Calculated properties

## corundum-type gallium sesquioxide, Mg at an interstitial site, charge +2, no free-carrier scattering, 1e20 defects/cm³
PBEsol (partly with r2SCAN force constants) + T-matrix and Boltzmann transport results
remark: the same calculation in r2SCAN missed its lab check on dopants that give free carriers; the defect's scattering is probably a little low
average inverse phonon lifetime due to defects at 1.5 THz: 4.9 ns⁻¹
average inverse phonon lifetime due to defects at 2 THz: 17 ns⁻¹
average inverse phonon lifetime due to defects at 3 THz: 150 ns⁻¹
average inverse phonon lifetime due to defects at 4 THz: 140 ns⁻¹
average inverse phonon lifetime due to defects at 6 THz: 140 ns⁻¹
average inverse phonon lifetime due to defects at 8 THz: 180 ns⁻¹

## IGZO (#160), substitutional Sc on the Ga site, ordered model, neutral, 1e20 defects/cm³
HSE06 (partly with r2SCAN force constants) + T-matrix and Boltzmann transport results
remark: the same calculation in r2SCAN missed its lab check; the real, disordered material conducts heat much less well
average inverse phonon lifetime due to defects at 0.5 THz: 0.0018 ns⁻¹